Relaxed structures from a DFT study of Ru(tmm)(CO) adsorbed on Al/Ru-terminated RuAl(110)

They can include metastable forms and reference structures, such as a clean host or a free molecule. Learned potentials proposed many of the starting structures, and made any amorphous part.

A slab (Al32C5H6ORu33), relaxed in rev-vdW-DF2 with the first 32 atoms held:
77
Lattice="10.3674 0 0 -3.4558 9.7744 0 0 0 25" pbc="T T F"
Ru 0.864 1.222 6
Al 3.456 1.222 6
Ru 6.048 1.222 6
Al 8.639 1.222 6
Al 0 3.665 6
Ru 2.592 3.665 6
Al 5.184 3.665 6
Ru 7.776 3.665 6
Ru -0.864 6.109 6
Al 1.728 6.109 6
Ru 4.32 6.109 6
Al 6.912 6.109 6
Al -1.728 8.553 6
Ru 0.864 8.553 6
Al 3.456 8.553 6
Ru 6.048 8.553 6
Al 0 0 8.116
Ru 2.592 0 8.116
Al 5.184 0 8.116
Ru 7.776 0 8.116
Ru -0.864 2.444 8.116
Al 1.728 2.444 8.116
Ru 4.32 2.444 8.116
Al 6.912 2.444 8.116
Al -1.728 4.887 8.116
Ru 0.864 4.887 8.116
Al 3.456 4.887 8.116
Ru 6.048 4.887 8.116
Ru -2.592 7.331 8.116
Al 0 7.331 8.116
Ru 2.592 7.331 8.116
Al 5.184 7.331 8.116
Ru 0.871 1.224 10.203
Al 3.475 1.237 10.212
Al 8.651 1.224 10.235
Al 5.176 3.638 10.23
Al -0.002 3.662 10.204
Ru 2.588 3.67 10.214
Ru 7.776 3.673 10.211
Ru -0.856 6.106 10.205
Al 1.738 6.111 10.166
Ru 4.322 6.1 10.21
Al 6.922 6.12 10.193
Ru 0.858 8.537 10.203
Al -1.736 8.552 10.221
Ru 6.036 8.556 10.203
Ru 6.084 1.201 10.259
Al 3.452 8.531 10.303
Ru 2.55 0.066 12.287
Ru -0.808 2.465 12.306
Al 1.717 2.516 12.33
Al 3.504 4.839 12.316
Al -1.684 4.886 12.337
Ru 0.896 4.972 12.264
Ru 6.071 4.95 12.269
Al 5.143 7.35 12.272
Ru 7.75 7.307 12.306
Al -0.074 7.383 12.325
Al 1.685 9.643 12.269
Al 6.913 9.764 12.307
Ru 7.802 0.048 12.422
Al 6.969 2.528 12.363
Ru 4.291 2.428 12.453
Ru 2.533 7.221 12.495
Ru 5.815 1.117 14.185
H 4.893 9.116 14.16
C 4.413 2.422 14.59
C 2.544 7.699 14.617
C 4.112 9.731 14.734
H 3.278 6.943 14.954
H 1.557 7.408 15.005
C 2.932 9.027 15.171
H 8.073 0.635 15.432
O 3.829 3.076 15.381
C 5.564 0.029 16.044
H 1.11 9.44 16.299
H 6.029 0.678 16.794

A slab (Al32C5H6ORu33), relaxed in rev-vdW-DF2 with the first 32 atoms held:
77
Lattice="10.3674 0 0 -3.4558 9.7744 0 0 0 25" pbc="T T F"
Ru 0.864 1.222 6
Al 3.456 1.222 6
Ru 6.048 1.222 6
Al 8.639 1.222 6
Al 0 3.665 6
Ru 2.592 3.665 6
Al 5.184 3.665 6
Ru 7.776 3.665 6
Ru -0.864 6.109 6
Al 1.728 6.109 6
Ru 4.32 6.109 6
Al 6.912 6.109 6
Al -1.728 8.553 6
Ru 0.864 8.553 6
Al 3.456 8.553 6
Ru 6.048 8.553 6
Al 0 0 8.116
Ru 2.592 0 8.116
Al 5.184 0 8.116
Ru 7.776 0 8.116
Ru -0.864 2.444 8.116
Al 1.728 2.444 8.116
Ru 4.32 2.444 8.116
Al 6.912 2.444 8.116
Al -1.728 4.887 8.116
Ru 0.864 4.887 8.116
Al 3.456 4.887 8.116
Ru 6.048 4.887 8.116
Ru -2.592 7.331 8.116
Al 0 7.331 8.116
Ru 2.592 7.331 8.116
Al 5.184 7.331 8.116
Ru 0.866 1.221 10.205
Al 3.464 1.224 10.217
Ru 6.045 1.228 10.199
Al 8.64 1.229 10.204
Al -0.007 3.667 10.175
Ru 2.577 3.652 10.207
Ru 7.772 3.676 10.205
Ru -0.867 6.102 10.213
Ru 4.299 6.119 10.244
Al 6.9 6.113 10.222
Ru 0.86 8.549 10.208
Al 3.442 8.545 10.239
Al -1.734 8.553 10.194
Ru 6.043 8.565 10.2
Al 5.185 3.674 10.259
Al 1.714 6.114 10.291
Al 3.32 4.833 12.243
Al -0.006 0.035 12.334
Al 5.188 0.001 12.295
Ru 7.792 0.035 12.295
Al 1.776 2.401 12.328
Al 6.984 2.434 12.289
Ru -0.81 2.5 12.281
Al 8.563 4.911 12.335
Al 0.019 7.309 12.267
Ru -2.541 7.364 12.295
Al 5.282 7.38 12.326
Ru -0.871 9.749 12.282
Ru 4.368 2.41 12.393
Ru 6.021 4.846 12.438
Ru 0.781 4.818 12.493
Ru 2.63 7.36 12.469
C 4.885 4.14 13.998
Ru 4.211 5.972 14.175
H 1.678 7.696 14.161
O 4.696 3.008 14.484
C 1.204 5.004 14.627
C 2.521 7.217 14.772
H 1.297 3.978 15.012
H 0.228 5.406 14.954
C 2.292 5.853 15.189
H 2.93 7.94 15.487
C 3.308 5.382 16.075
H 3.334 4.327 16.351
H 3.742 6.075 16.806

A slab (Al32C5H6ORu33), relaxed in rev-vdW-DF2 with the first 32 atoms held:
77
Lattice="10.3674 0 0 -3.4558 9.7744 0 0 0 25" pbc="T T F"
Ru 0.864 1.222 6
Al 3.456 1.222 6
Ru 6.048 1.222 6
Al 8.639 1.222 6
Al 0 3.665 6
Ru 2.592 3.665 6
Al 5.184 3.665 6
Ru 7.776 3.665 6
Ru -0.864 6.109 6
Al 1.728 6.109 6
Ru 4.32 6.109 6
Al 6.912 6.109 6
Al -1.728 8.553 6
Ru 0.864 8.553 6
Al 3.456 8.553 6
Ru 6.048 8.553 6
Al 0 0 8.116
Ru 2.592 0 8.116
Al 5.184 0 8.116
Ru 7.776 0 8.116
Ru -0.864 2.444 8.116
Al 1.728 2.444 8.116
Ru 4.32 2.444 8.116
Al 6.912 2.444 8.116
Al -1.728 4.887 8.116
Ru 0.864 4.887 8.116
Al 3.456 4.887 8.116
Ru 6.048 4.887 8.116
Ru -2.592 7.331 8.116
Al 0 7.331 8.116
Ru 2.592 7.331 8.116
Al 5.184 7.331 8.116
Ru 0.863 1.218 10.191
Al 3.465 1.233 10.219
Ru 6.04 1.237 10.209
Al 8.637 1.207 10.204
Al 0.001 3.662 10.249
Ru 2.586 3.671 10.198
Ru 7.767 3.665 10.237
Ru -0.866 6.106 10.196
Al 1.708 6.105 10.209
Ru 4.31 6.12 10.223
Al 6.887 6.095 10.237
Ru 6.053 8.544 10.204
Al -1.726 8.551 10.221
Ru 0.867 8.553 10.206
Al 3.462 8.573 10.213
Al 5.184 3.687 10.259
Al 3.383 4.931 12.244
Al 5.217 0.042 12.34
Al 1.787 2.402 12.266
Al 6.955 2.38 12.328
Al 8.579 4.988 12.258
Al -0.046 7.322 12.334
Al 5.126 7.327 12.316
Ru 2.524 7.372 12.273
Ru 7.732 7.357 12.292
Al -3.405 9.772 12.341
Ru -0.817 9.763 12.286
Ru 4.377 9.755 12.309
Ru -0.774 2.401 12.39
Ru 4.354 2.48 12.384
Ru 0.85 4.877 12.387
Ru 5.995 4.944 12.64
C -0.522 3.732 13.882
C 4.392 4.017 14.104
Ru 7.909 3.616 14.191
H 4.25 2.929 14.401
H 3.466 4.57 14.381
O 0.42 4.263 14.513
C 5.658 6.083 14.528
H 4.721 6.654 14.633
C 5.563 4.65 14.755
H 6.508 6.593 14.992
C 6.456 3.919 15.635
H 6.078 2.957 16.009
H 6.954 4.529 16.404

A slab (Al32C5H6ORu33), relaxed in rev-vdW-DF2 with the first 32 atoms held:
77
Lattice="10.3674 0 0 -3.4558 9.7744 0 0 0 25" pbc="T T F"
Ru 0.864 1.222 6
Al 3.456 1.222 6
Ru 6.048 1.222 6
Al 8.639 1.222 6
Al 0 3.665 6
Ru 2.592 3.665 6
Al 5.184 3.665 6
Ru 7.776 3.665 6
Ru -0.864 6.109 6
Al 1.728 6.109 6
Ru 4.32 6.109 6
Al 6.912 6.109 6
Al -1.728 8.553 6
Ru 0.864 8.553 6
Al 3.456 8.553 6
Ru 6.048 8.553 6
Al 0 0 8.116
Ru 2.592 0 8.116
Al 5.184 0 8.116
Ru 7.776 0 8.116
Ru -0.864 2.444 8.116
Al 1.728 2.444 8.116
Ru 4.32 2.444 8.116
Al 6.912 2.444 8.116
Al -1.728 4.887 8.116
Ru 0.864 4.887 8.116
Al 3.456 4.887 8.116
Ru 6.048 4.887 8.116
Ru -2.592 7.331 8.116
Al 0 7.331 8.116
Ru 2.592 7.331 8.116
Al 5.184 7.331 8.116
Ru 0.869 1.217 10.198
Al 3.455 1.225 10.249
Ru 6.056 1.222 10.237
Al -0.009 3.655 10.219
Ru 2.594 3.67 10.191
Al 5.186 3.681 10.204
Ru 7.783 3.651 10.209
Ru -0.867 6.109 10.206
Al 1.725 6.11 10.221
Ru 4.314 6.118 10.204
Al 6.905 6.089 10.213
Ru 6.058 8.542 10.223
Al -1.708 8.558 10.209
Ru 0.867 8.556 10.197
Al 3.481 8.567 10.238
Al 8.639 1.201 10.259
Al -3.384 9.732 12.245
Al 1.669 2.485 12.266
Al 6.869 2.51 12.327
Al 8.605 4.847 12.339
Ru 0.816 4.899 12.286
Al 3.405 4.891 12.341
Ru 5.99 4.909 12.31
Ru -2.524 7.292 12.273
Al 0.047 7.34 12.334
Ru 2.637 7.305 12.292
Al 5.242 7.337 12.317
Al 1.789 9.674 12.259
Ru 2.605 0.01 12.387
Ru 9.469 2.409 12.383
Ru 4.229 2.487 12.389
Ru 4.373 9.719 12.641
C 3.978 1.159 13.881
C 9.429 0.878 14.104
Ru 5.914 1.275 14.19
H -0.011 0.327 14.384
H 9.571 1.968 14.397
O 3.035 0.628 14.512
C 4.706 8.589 14.535
H 5.642 8.017 14.643
C 8.258 0.249 14.758
H 3.854 8.082 15
C 7.367 0.983 15.637
H 7.744 1.947 16.004
H 6.871 0.377 16.41

A slab (Al32C5H6ORu33), relaxed in rev-vdW-DF2 with the first 32 atoms held:
77
Lattice="10.3674 0 0 -3.4558 9.7744 0 0 0 25" pbc="T T F"
Ru 0.864 1.222 6
Al 3.456 1.222 6
Ru 6.048 1.222 6
Al 8.639 1.222 6
Al 0 3.665 6
Ru 2.592 3.665 6
Al 5.184 3.665 6
Ru 7.776 3.665 6
Ru -0.864 6.109 6
Al 1.728 6.109 6
Ru 4.32 6.109 6
Al 6.912 6.109 6
Al -1.728 8.553 6
Ru 0.864 8.553 6
Al 3.456 8.553 6
Ru 6.048 8.553 6
Al 0 0 8.116
Ru 2.592 0 8.116
Al 5.184 0 8.116
Ru 7.776 0 8.116
Ru -0.864 2.444 8.116
Al 1.728 2.444 8.116
Ru 4.32 2.444 8.116
Al 6.912 2.444 8.116
Al -1.728 4.887 8.116
Ru 0.864 4.887 8.116
Al 3.456 4.887 8.116
Ru 6.048 4.887 8.116
Ru -2.592 7.331 8.116
Al 0 7.331 8.116
Ru 2.592 7.331 8.116
Al 5.184 7.331 8.116
Ru 0.858 1.211 10.236
Al 3.469 1.243 10.22
Al 8.639 1.226 10.185
Al 0.005 3.661 10.216
Ru 2.597 3.67 10.202
Ru -0.853 6.108 10.197
Al 1.734 6.124 10.215
Ru 4.339 6.099 10.206
Al 6.921 6.127 10.184
Al -1.735 8.541 10.213
Al 3.43 8.521 10.162
Ru 0.843 8.566 10.199
Ru 6.035 8.567 10.217
Ru 6.066 1.219 10.257
Al 5.173 3.658 10.288
Ru 7.769 3.675 10.252
Al 5.162 0.001 12.316
Al 1.713 2.469 12.322
Al 6.835 2.525 12.327
Al -1.695 4.867 12.318
Ru 0.866 4.926 12.286
Al 3.423 4.919 12.27
Al 0.002 7.342 12.345
Ru 7.766 7.268 12.293
Ru 2.616 7.37 12.296
Al 5.187 7.357 12.328
Al -3.419 9.706 12.346
Ru 4.308 9.749 12.333
Ru -0.858 9.77 12.286
Ru -0.823 2.389 12.435
Ru 6.01 4.944 12.44
Ru 4.234 2.425 12.52
Ru 7.924 1.361 14.212
C -0.632 2.34 14.389
C 5.565 4.259 14.445
C 5.121 2.854 14.579
C 3.729 2.538 14.672
H 3.029 3.343 14.914
H 6.568 4.435 14.874
H 4.839 4.977 14.854
H 3.449 1.575 15.107
C 6.147 1.879 15.081
H 5.706 0.874 15.26
O -0.111 2.641 15.417
H 6.582 2.255 16.037

A slab (Al32C5H6ORu33), relaxed in rev-vdW-DF2 with the first 32 atoms held:
77
Lattice="10.3674 0 0 -3.4558 9.7744 0 0 0 25" pbc="T T F"
Ru 0.864 1.222 6
Al 3.456 1.222 6
Ru 6.048 1.222 6
Al 8.639 1.222 6
Al 0 3.665 6
Ru 2.592 3.665 6
Al 5.184 3.665 6
Ru 7.776 3.665 6
Ru -0.864 6.109 6
Al 1.728 6.109 6
Ru 4.32 6.109 6
Al 6.912 6.109 6
Al -1.728 8.553 6
Ru 0.864 8.553 6
Al 3.456 8.553 6
Ru 6.048 8.553 6
Al 0 0 8.116
Ru 2.592 0 8.116
Al 5.184 0 8.116
Ru 7.776 0 8.116
Ru -0.864 2.444 8.116
Al 1.728 2.444 8.116
Ru 4.32 2.444 8.116
Al 6.912 2.444 8.116
Al -1.728 4.887 8.116
Ru 0.864 4.887 8.116
Al 3.456 4.887 8.116
Ru 6.048 4.887 8.116
Ru -2.592 7.331 8.116
Al 0 7.331 8.116
Ru 2.592 7.331 8.116
Al 5.184 7.331 8.116
Ru 0.864 1.221 10.231
Al 3.465 1.227 10.249
Ru 6.047 1.211 10.198
Al 8.64 1.221 10.213
Al 5.178 3.636 10.237
Al 0.004 3.673 10.193
Ru 2.581 3.672 10.249
Ru 7.785 3.67 10.227
Ru -0.861 6.103 10.218
Al 1.743 6.14 10.168
Ru 4.334 6.093 10.192
Al 6.909 6.11 10.234
Al 3.455 8.532 10.22
Ru 6.045 8.55 10.202
Al -1.725 8.552 10.229
Ru 0.851 8.56 10.198
Al 0.031 0.027 12.333
Al 1.774 2.386 12.294
Al 6.927 2.406 12.292
Al 3.453 4.883 12.302
Ru 6.009 4.858 12.309
Al 8.582 4.95 12.338
Al -0.034 7.345 12.329
Ru 2.555 7.287 12.299
Al 5.158 7.3 12.347
Ru 7.748 7.369 12.307
Al 1.798 9.737 12.271
Ru 4.351 9.733 12.286
Ru 2.662 0.008 12.394
Ru 9.453 2.496 12.428
Ru 0.862 4.935 12.356
Ru 4.394 2.431 12.614
C 3.739 0.968 14.24
Ru 0.716 3.506 14.211
H 2.737 0.421 14.36
C 9.238 2.59 14.376
C 3.704 2.372 14.646
H 4.548 0.381 14.695
C 5.005 2.987 14.681
H 5.864 2.386 14.996
H 5.068 4.034 14.998
C 2.472 3.044 15.162
O 8.695 2.332 15.406
H 2.718 4.073 15.511
H 2.054 2.474 16.021

A slab (Al32C5H6ORu33), relaxed in rev-vdW-DF2 with the first 32 atoms held:
77
Lattice="10.3674 0 0 -3.4558 9.7744 0 0 0 25" pbc="T T F"
Ru 0.864 1.222 6
Al 3.456 1.222 6
Ru 6.048 1.222 6
Al 8.639 1.222 6
Al 0 3.665 6
Ru 2.592 3.665 6
Al 5.184 3.665 6
Ru 7.776 3.665 6
Ru -0.864 6.109 6
Al 1.728 6.109 6
Ru 4.32 6.109 6
Al 6.912 6.109 6
Al -1.728 8.553 6
Ru 0.864 8.553 6
Al 3.456 8.553 6
Ru 6.048 8.553 6
Al 0 0 8.116
Ru 2.592 0 8.116
Al 5.184 0 8.116
Ru 7.776 0 8.116
Ru -0.864 2.444 8.116
Al 1.728 2.444 8.116
Ru 4.32 2.444 8.116
Al 6.912 2.444 8.116
Al -1.728 4.887 8.116
Ru 0.864 4.887 8.116
Al 3.456 4.887 8.116
Ru 6.048 4.887 8.116
Ru -2.592 7.331 8.116
Al 0 7.331 8.116
Ru 2.592 7.331 8.116
Al 5.184 7.331 8.116
Ru 0.85 1.238 10.192
Al 3.441 1.192 10.168
Ru 6.045 1.228 10.217
Al 8.642 1.221 10.234
Al 0.005 3.695 10.238
Ru 2.602 3.659 10.249
Al 5.179 3.657 10.193
Ru 7.765 3.661 10.227
Ru -0.864 6.12 10.198
Al 1.718 6.104 10.249
Ru 4.32 6.11 10.231
Al 6.911 6.11 10.214
Ru 0.877 8.545 10.198
Al -1.728 8.573 10.22
Al 3.453 8.554 10.229
Ru 6.05 8.556 10.201
Al 0.026 0.031 12.347
Ru 2.629 0.045 12.299
Al 1.73 2.449 12.301
Al 6.968 2.382 12.339
Ru -0.826 2.473 12.309
Al 3.408 4.945 12.294
Al 8.623 4.925 12.292
Al 5.152 7.304 12.332
Al -0.072 7.37 12.27
Ru 7.744 7.373 12.287
Ru 4.348 9.737 12.307
Al 1.763 9.762 12.329
Ru 4.322 2.396 12.356
Ru 6.095 4.835 12.428
Ru 2.521 7.323 12.393
Ru 0.787 4.902 12.615
Ru 4.464 3.827 14.213
C 1.442 6.364 14.241
C 6.3 4.756 14.379
H 2.444 6.91 14.362
C 1.476 4.96 14.648
C 0.174 4.348 14.682
H 0.633 6.952 14.695
H 0.108 3.301 14.997
H -0.683 4.951 14.996
C 2.707 4.285 15.163
O 6.842 5.027 15.406
H 2.459 3.256 15.51
H 3.123 4.853 16.025
